compound; system; method; remark; mean tilt of the tails from the surface normal [degrees]
alpha-phase Al2O3 with a clean exposed (0001) plane; ordered monolayer of the amine C18H39N (R-NH2 → RNH2*, R = octadecyl), 3.41 molecules per nm², 2 per cell; rev-vdW-DF2; "this kind of calculation missed its lab check; such tilts were far too large"; 53